When the reaction O-H* + Hf(NMe2)4 → O-Hf(NMe2)3* + HNMe2 (Hf(NMe2)4 = tetrakis(dimethylamido)hafnium) at a full inhibitor layer of benzotriazole (bound by benzotriazole + OH* → C6H4N3* + H2O; 4.2 per nm²) on amorphous HfO2 with 6.7 OH per nm² (1.19 nm² cell) is calculated with r²SCAN+rVV10 (remark: not checked against measurements; a surface atom is drawn up, over an unknown barrier; one patch of a glass that a learned potential made), the reaction energy with the products still adsorbed, referenced to the separated reactants is 1.32 eV and the reaction energy from the separated reactants to the separated products is 1.45 eV.
We ran r²SCAN+rVV10 on the reaction MoCl5 → MoCl4* + Cl* at a full inhibitor layer of 3-hexyne (bound by hexyne + H* → C6H11*; 2.8 per nm²), less one molecule per cell, on (0001) surface of wurtzite CoO bearing 5.7 bridging OH groups per square nanometre, representing cobalt native oxide (1.40 nm² cell) and found that its transition-state Mo–O distance (reacting atoms) is 1.69 Å, its transition-state Cl–Co distance (reacting atoms) is 2.28 Å and its transition-state Mo–Cl distance (reacting atoms) is 3.29 Å.
When NH3 adsorbed on a full inhibitor layer of butanethiol (bound by BuSH → C4H9S* + ½ H2; 6.1 per nm²) on bare tungsten(110) (1.48 nm² cell) is calculated with r²SCAN+rVV10 (remark: this method missed its lab check on layers' densities and losses; includes a rearrangement of the surface), the E_ads of the molecule (negative = bound) is -0.16 eV.
When bis(1-dimethylamino-2-propoxo)copper adsorbed on a full inhibitor layer of (dimethylamino)trimethylsilane (bound by SiMe3(NMe2) + H* → SiC3H9* + C2H7N; 2.8 per nm²), less one molecule per cell, on amorphous SiO2 with 4.1 OH per 100 Å² of surface (1.45 nm² cell) is calculated with rev-vdW-DF2//r²SCAN+rVV10 (remark: not checked against measurements; one patch of a glass that a learned potential made; the slab has a lower form), the E_ads of the molecule (negative = bound) is -0.97 eV.
We ran r²SCAN+rVV10 on the reaction C8H17S* + H2 → OctSH + H* at a full inhibitor layer of 1-octanethiol (bound by OctSH → C8H17S* + ½ H2; 5.7 per nm²) on bare ruthenium(0001) (1.57 nm² cell) (remark: this method missed its lab check on layers' densities and losses; a lower path may exist) and found that its apparent activation energy relative to the separated reactants is 0.79 eV and its max ΔE‡ from a minimum on the path is 1.43 eV.
We ran transition-state theory on optB88-vdW//r²SCAN+rVV10 on the reaction Ru(EtCp)(dmpd) → C14H19Ru* + H* (by C-H scission; Ru(EtCp)(dmpd) = (2,4-dimethylpentadienyl)(ethylcyclopentadienyl)ruthenium) at a full inhibitor layer of butanethiol (bound by BuSH → C4H9S* + ½ H2; 6.1 per nm²) on bare copper(111) (1.48 nm² cell, gas at 10 Pa) (remark: not checked against measurements; a surface atom is drawn up, over an unknown barrier; from a constrained structure, not a true saddle; includes a rearrangement of the surface; the inhibitors move aside, over an unknown barrier; with estimated vibrations) and found that its activation energy for reaction out of the adsorbed state from the Arrhenius equation at 250 °C is 3.65 eV, its log k (base 10, k in s⁻¹) for the surface reaction from the adsorbed state at 250 °C is -21.1 and its log10 of the reaction probability at 250 °C is -35.3.
We ran transition-state theory on rev-vdW-DF2//r²SCAN+rVV10 on the reaction N-H* + SiMe3(NMe2) → N-SiMe3* + HNMe2 (SiMe3(NMe2) = (dimethylamino)trimethylsilane) on θ-TaN(0001) terminated by a full layer of NH at the next N sites (0.89 nm² cell, gas at 10 Pa) (remark: this method missed its lab check on sticking probabilities; a structure isn't fully relaxed; its electronic state is in doubt) and found that its log10(net TOF / s⁻¹) at 150 °C, without competing reactions is -32.6, its log10(net TOF / s⁻¹) at 250 °C, without competing reactions is -27.1, its log10(net TOF / s⁻¹) at 350 °C, without competing reactions is -23.3 and its log10(net TOF / s⁻¹) at 450 °C, without competing reactions is -20.6.
We ran transition-state theory on rev-vdW-DF2//r²SCAN+rVV10 on the reaction Ru(EtCp)(NC4H4) → C11H12NRu* + H* (by C-H scission, with the H going to the surface's N; Ru(EtCp)(NC4H4) = (ethylcyclopentadienyl)(pyrrolyl)ruthenium) on bare TiN(100) surface (1.16 nm² cell, gas at 10 Pa) (remark: this method missed its lab check on sticking probabilities; a lower, reacted state exists; crowded by its periodic images; the product can fall back, so it assumes a further step that takes 1 s; with estimated vibrations) and found that its log10(net TOF / s⁻¹) at 150 °C, without competing reactions is -9.0, its log10(net TOF / s⁻¹) at 250 °C, without competing reactions is -8.5, its log10(net TOF / s⁻¹) at 350 °C, without competing reactions is -9.4 and its log10(net TOF / s⁻¹) at 450 °C, without competing reactions is -10.0.